Simulation summary

At the ωB97X-D3(BJ) level, the transition state of the gas-phase ligand exchange Ni(CH2CHCH2)2 + AlH3 → NiH(CH2CHCH2) + AlH2(CH2CHCH2) (singlet path, step 2 of 2) shows a Al-C distance (bond that the reaction forms) of 2.00 Å and a Al-C Mayer bond order (bond that the reaction forms) of 0.98.
According to LAK + Landauer transport, Cu substituting for Al at the Σ5 (210)[001] symmetric tilt grain boundary in L12 Al3Sc (2.68 solute atoms per nm²) (remark: the same calculation in r2SCAN missed its lab check on pure metals' clean boundaries; may not be converged) has a specific resistance added to the clean boundary's of 0.66 fΩ m², a specific resistance of 2.22 fΩ m², a mean electron reflection probability of 56.1 % and a Landauer conductance per area of 0.2524 ×10¹⁵ S/m².
At the DFT (r2SCAN) level, an O atom (bonded to 1 In, 1 Ga and 1 Zn; 2.58 Å from the defect) at an O vacancy (charge +2; the missing O was bonded to 1 Ga and 2 Zn; nearest metals Zn at 1.9 Å, Ga at 2.1 Å, Zn at 2.6 Å, Zn at 2.8 Å and Zn at 3.3 Å) in amorphous InGaZnO4 (remark: not checked against measurements; a learned potential made the glass; without the cell's charged background, about 0.2 eV higher per unit of positive charge; with the core hole its sign may differ) shows an initial-state O 1s binding-energy shift (relative to its element's mean in the defect-free film) of 0.03 eV and an initial-state O 1s binding-energy shift (relative to the same atom without the defect) of 0.27 eV.
At the harmonic transition-state theory on r2SCAN+rVV10//rev-vdW-DF2 level, the surface reaction Al(N(CH3)3)_ads → Al_ads + N(CH3)3_ads on Al/Rh-terminated RhAl(110) (remark: the same calculation in rev-vdW-DF2 missed its lab check on barriers) shows a log10 of the forward rate constant in s⁻¹ (200 °C) of 0.2, a log10 of the forward rate constant in s⁻¹ (300 °C) of 2.5, a log10 of the forward rate constant in s⁻¹ (400 °C) of 4.1 and a log10 of the backward rate constant in s⁻¹ (300 °C, per site at unit coverages) of 8.1.
According to rev-vdW-DF2, cyclic C(C(C)(CH3))CCHC(CH3)(O)CHCH adsorbed on Ru(10-11) has a net Bader charge on the adsorbate of -1.53 e, a work function change on adsorption (one adsorbate per 1.59 nm²) of -0.70 eV and a highest harmonic wavenumber of the adsorbate of 3031 cm-1.
At the PBEsol + Boltzmann transport with a constant mean free path level, PdIn (Pm-3m) (r2SCAN structure) (remark: not checked against measurements) shows a transverse orbital magnetoresistance Δρ/ρ (averaged over three axes, with field times mean free path at 100 T nm) of 0.51 %, a transverse orbital magnetoresistance Δρ/ρ (averaged over three axes, with field times mean free path at 1000 T nm) of 17 %, a longitudinal orbital magnetoresistance Δρ/ρ (averaged over three axes, with field times mean free path at 100 T nm) of 0.14 % and a longitudinal orbital magnetoresistance Δρ/ρ (averaged over three axes, with field times mean free path at 1000 T nm) of 5.9 %.
At the r2SCAN+rVV10 level, polar orthorhombic (Pca21) ZrO2 with N on 3.12% of the anion sites and F on 3.12% of the anion sites (stress-free, Zr32O60N2F2 cell) shows a mean Born effective charge of Zr of 5.34 e, a mean Born effective charge of O of -2.68 e, a mean Born effective charge of N of -3.25 e and a mean Born effective charge of F of -1.62 e.
At the r2SCAN with spin–orbit coupling + Boltzmann transport with a constant relaxation time level, PdBaSi3 (#107) (r2SCAN structure) (remark: the same calculation in r2SCAN missed its lab check on Hall coefficients for a constant mean free path) shows an ordinary weak-field Hall coefficient at 295 K (negative if electron-like) (field along a) of 2.12 ×10⁻¹⁰ m³/C, an ordinary weak-field Hall coefficient at 295 K (negative if electron-like) (field along c) of 2.89 ×10⁻¹⁰ m³/C and an ordinary weak-field Hall coefficient at 295 K (negative if electron-like) (averaged over directions) of 2.37 ×10⁻¹⁰ m³/C.
According to optB88-vdW//rev-vdW-DF2, CH(ads) on Si-precovered Ir(111) with an Si areal density of 16.5 × 10^14 cm⁻² (1.03 nm² cell) (remark: the same calculation in rev-vdW-DF2 missed its lab check on clean surfaces; the surface itself rearranges; the layer rearranges into a lower form than its reference; the layer has a lower arrangement that the search missed; the layer is metastable) has a formation energy (against CH4(g) and H2(g)) of -0.36 eV and a change in adsorption energy from the clean surface (positive if weaker) of -0.84 eV.
According to r2SCAN+rVV10, polar orthorhombic Hf0.5Zr0.5O2 with Ce substituting for 12.5% of the cations ((001) film at +2% biaxial strain, one quasi-random Hf14Zr14Ce4O64 cell) (remark: not checked against measurements) has a lattice constant a of 5.394 Å, a lattice constant b of 5.195 Å and a lattice constant c of 5.061 Å.
At the hybrid DFT (HSE06) level, InNi2La2 (#127) (r2SCAN structure) shows a product ρλ of resistivity and mean free path (constant mean free path, along a) of 18.2 ×10⁻¹⁶ Ω m², a product ρλ of resistivity and mean free path (constant mean free path, along c) of 14.4 ×10⁻¹⁶ Ω m² and a product ρλ of resistivity and mean free path (constant mean free path, from the conductivity's mean over directions) of 16.7 ×10⁻¹⁶ Ω m².
According to HSE06 ΔSCF on r2SCAN+rVV10 geometries, a Hf atom (in C6H18HfN3; bonded to 3 N, and to 2 O of the surface) of the adsorbed product of the step O-H* + HfCp(NMe2)3 → O-Hf(NMe2)3* + CpH on hydroxylated monoclinic HfO2(-111) surface (2.3 terminal OH/nm², 2.3 bridging OH/nm²) (coverage 0.76 per nm²) (remark: its lab check passed, but had no case like this; its calibration, in a metal, may not carry over; the product may have lower forms; less sure for a transition metal in a compound) has a core-level Hf 4f7/2 binding energy (from the vacuum level of the adsorbate-free surface, calibrated to one measured line) of 20.60 eV.
According to ωB97M-V//ωB97X-D3(BJ), the gas-phase dissociative electron attachment e⁻ + Ir(acac)(C4H6) → Ir(acac)⁻ + 1,3-C4H6 (acac: acetylacetonato, ligand: butadiene) (remark: not checked against measurements; a ground state's spin is unsure) has a thermochemical threshold energy at 0 K of 3.37 eV.
At the DFT (r2SCAN) level, an O atom (bonded to 2 In and 2 Zn; 3.39 Å from the defect) at interstitial H (charge -1; as a hydroxyl; nearest metals In at 2.4 Å, Zn at 2.5 Å, Zn at 2.6 Å, Zn at 2.8 Å and Zn at 2.9 Å) in In-Zn-O in the amorphous phase (In:Zn at. ratio 1:3) (remark: not checked against measurements; a learned potential made the glass; it may ionize in a larger cell; metals trap two of the electrons, and in HSE06 such forms are almost never as stable as charge +1; includes a lasting rearrangement of the glass; without the cell's charged background, about 0.2 eV higher per unit of positive charge; with the core hole its sign may differ) shows an initial-state O 1s binding-energy shift (relative to its element's mean in the defect-free film) of 0.08 eV and an initial-state O 1s binding-energy shift (relative to the same atom without the defect) of -0.16 eV.
At the r2SCAN + dilute-defect thermodynamics level, Mo3Si (#223) (0.2 at.% excess Si) (remark: this method missed its lab check on diffusion in compounds) shows an effective activation energy at 300 °C of diffusion by the Mo vacancy, formation plus migration of 2.96 eV, an effective activation energy at 300 °C of diffusion by the Si vacancy, formation plus migration of 9.08 eV, an effective activation energy at 300 °C of diffusion by the Mo antisite-vacancy pair, formation plus migration of 12.32 eV, an effective activation energy at 300 °C of diffusion by the Si antisite-vacancy pair, formation plus migration of 3.04 eV, an effective activation energy at 300 °C of diffusion by the divacancy, formation plus migration of 8.08 eV and an effective activation energy at 300 °C of diffusion by the Mo interstitial, formation plus migration of 8.95 eV.
At the LAK level, δ-Ga (r2SCAN structure) shows a ballistic conductance per area (across the (0001) plane) of 0.715 ×10¹⁵ S/m², a ballistic conductance per area (across the (10-10) plane) of 0.626 ×10¹⁵ S/m², a ballistic conductance per area (across the (11-20) plane) of 0.621 ×10¹⁵ S/m² and a ballistic conductance per area (across the (10-11) plane) of 0.627 ×10¹⁵ S/m².